Computed values

crystal; case; theory; remark; ¹¹⁵In quadrupole coupling C_Q (eQV_zz/h) [MHz]
InGaZnO4 (amorphous, quench rate = 270 K/ps); "In atom (bonded to 6 O; to 5 O without the defect; 2.71 Å from the defect) at interstitial H (charge -1; as a hydroxyl; nearest metals Zn at 2.6 Å, In at 2.6 Å, In at 2.7 Å, Ga at 3.0 Å and In at 3.4 Å)"; HSE06 on r²SCAN geometries; "such values missed their lab check, which had only other elements; a learned potential made the glass; metals trap two of the electrons, and in HSE06 such forms are almost never as stable as charge +1"; 261